{"formula": "trigonal BiS2SbSe", "sg": "P3m1, trigonal", "xc": "r2SCAN+D4", "theoretical band gap [eV]": 0.8}
{"formula": "orthorhombic IKO3", "sg": "Pna21, orthorhombic", "xc": "evGW0", "theoretical band gap [eV]": 5.7, "experiment": "IKO3 (P1): optical gap = 4.02 eV (single crystal, 298 K, optical absorption edge)"}
{"formula": "LiTiPdIn", "sg": "F-43m", "xc": "HSE06", "theoretical band gap [eV]": 0.8}
{"formula": "hexagonal NaSbSr", "sg": "P-62m, hexagonal", "xc": "r2SCAN", "theoretical band gap [eV]": 1.4}
{"formula": "hexagonal Cu3Hf2Ta2", "sg": "P6/mmm, hexagonal", "xc": "r2SCAN", "theoretical band gap [eV]": 0.0}
{"formula": "monoclinic Cs2K8O20U5", "sg": "C2/m, monoclinic", "xc": "HSE06", "theoretical band gap [eV]": 3.8}
{"formula": "cubic ordered Ba0.875Sr0.125", "sg": "Im-3m, cubic", "xc": "r2SCAN", "theoretical band gap [eV]": 0.0}
{"formula": "hexagonal N4RbReSi", "sg": "P63, hexagonal", "xc": "HSE06", "theoretical band gap [eV]": 3.0}
{"formula": "SrLuMoH7", "sg": "P3m1", "xc": "HSE06", "theoretical band gap [eV]": 1.8}
{"formula": "tetragonal O5PV", "sg": "P4/n, tetragonal", "xc": "DD-r2SCANH", "theoretical band gap [eV]": 4.0}
{"formula": "triclinic AlBaBeI7", "sg": "P1, triclinic", "xc": "an optimally tuned hybrid with spin-orbit coupling", "theoretical band gap [eV]": 5.0}
{"formula": "tetragonal FO2PbSc", "sg": "P4mm, tetragonal", "xc": "r2SCAN", "theoretical band gap [eV]": 3.0}
{"formula": "monoclinic GeRb2S3", "sg": "C2/m, monoclinic", "xc": "HSE06", "theoretical band gap [eV]": 3.3}
{"formula": "tetragonal K2N12Zn", "sg": "I-42m, tetragonal", "xc": "DD-r2SCANH with spin-orbit coupling", "theoretical band gap [eV]": 7.4}
{"formula": "Li2CaTa2O7", "sg": "I4/mmm", "xc": "HSE06", "theoretical band gap [eV]": 3.7}
{"formula": "monoclinic B3KNa2O6", "sg": "Cc, monoclinic", "case": "spin-restricted", "xc": "r2SCAN", "theoretical band gap [eV]": 4.8}
{"formula": "tetragonal H5IrSr2", "sg": "I4mm, tetragonal", "xc": "r2SCAN", "theoretical band gap [eV]": 0.8}
{"formula": "monoclinic F24Ge2Sn4Ti3", "sg": "P21/c, monoclinic", "xc": "HSE06", "theoretical band gap [eV]": 4.0}
{"formula": "rhombohedral LiPb2RbTe3", "sg": "R3m, rhombohedral", "xc": "an optimally tuned hybrid with spin-orbit coupling", "theoretical band gap [eV]": 1.1}
{"formula": "orthorhombic YbZn2", "sg": "Imma, orthorhombic", "xc": "r2SCAN", "theoretical band gap [eV]": 0.0}
{"formula": "orthorhombic Bi2O5Si", "sg": "Cmc21, orthorhombic", "xc": "r2SCAN", "theoretical band gap [eV]": 3.3}
{"formula": "tetragonal BaBi2Li2", "sg": "I4/mmm, tetragonal", "xc": "r2SCAN", "theoretical band gap [eV]": 0.0}
{"formula": "K2O9Si4 wadeite", "xc": "HSE06", "theoretical band gap [eV]": 6.7}
{"formula": "tetragonal KO4SrTa", "sg": "P4/nmm, tetragonal", "xc": "HSE06", "theoretical band gap [eV]": 3.6}